formula & case & functional & remark & shortest bond from adsorbate Hf to surface O [Å] & shortest bond from adsorbate H to surface Ge [Å] & largest Δr(Hf–N) upon adsorption [Å] & largest Δr(C–H) upon adsorption [Å] & largest Δr(C–N) upon adsorption [Å] \\
\hline
Hf(NMe2)4 adsorbed on bare rutile GeO2(110) & coverage 0.93 per nm², intact & r2SCAN+rVV10 & at best metastable, as a reacted form is lower in r2SCAN+rVV10 & 2.40 & 1.77 & 0.178 & 0.083 & -0.067 \\